Simulation summary

crystal & symmetry & case & theory & remark & result \\
\hline
Au vacancy on Al-terminated P21/m AuAl(001) & - & lowest-energy termination of the ideal cut, indices refer to the β = 92° cell & RPBE + transition-state theory with r2SCAN vibrations & the same calculation in r2SCAN missed its lab check on pure metals' adatoms; its lowest form is Au vacancy plus Al on Au's site plus Au on Al's site; a lower path may exist; may depend on the cell's size; may not be converged with the cell's size; this ideal face wouldn't be stable in equilibrium & lg D$_{defect}$ (D in cm²/s, 300 °C, ⊥ [010]) -10.7 \\
Si adatom on the CuAl$_2$-type Ta$_2$Si(101) surface with mixed Si/Ta termination & - & unreconstructed, termination with the lowest surface energy & RPBE + transition-state theory with r2SCAN vibrations & the same calculation in r2SCAN missed its lab check on pure metals' adatoms; this ideal face wouldn't be stable in equilibrium; the path runs obliquely to this direction & log10 of the surface-defect hopping diffusivity in cm²/s at 300 °C, parallel to [$\bar{1}$$\bar{1}$1] -19.0 \\
Al$_3$Nb & #139 & Nb vacancy, tetragonal D0_22-ordered, space group I4/mmm (No. 139) & r2SCAN + transition-state theory with r2SCAN vibrations & this method missed its lab check on diffusion in compounds; a lower path may exist & log10 D$_{defect}$ (cm²/s) at 300 °C, in-plane (⊥ c) -40.5 \\
YSi & Cmcm & Si on Y's site paired with one Y vacancy & RPBE + transition-state theory with r2SCAN vibrations & the same calculation in r2SCAN missed its lab check on diffusion in compounds; a lower path may exist & log10 of the defect diffusion coefficient along the b axis in cm²/s at 300 °C -15.6 \\